DFT results

Crystal & Space group & System & Theory & Result \\
\hline
Ti$_5$C$_4$O & R-3m, no. 166 & $\mathrm{Cl_{C}}$ (site 1 of 2), 1 out of 16 & r2SCAN+rVV10 & density of states within about 0.4 eV of the Fermi level 0.306 states/eV per atom \\
MgZr$_3$C$_2$ & P6$_3$/mmc, no. 194 & $\mathrm{N_{C}}$, 1 out of 12 & HSE06 hybrid DFT & substitution energy -1.8 eV \\